DFT results

* NaMoF6 (Fm-3m), (001) surface, 4.2 Å film: HSE06 maximum site-projected spin moment 0.858 μB
* Mg1 Ni1 O7 P2 (No. 5): PBEsol maximum site-projected spin moment 1.620 μB
* F3 In1 Mn1 (No. 12), (100) face, 21.6 Å film: HSE06 (remark: not the ground state) maximum site-projected spin moment 4.398 μB
* O7 Sc2 V2 (No. 12): mTASK maximum site-projected spin moment 1.181 μB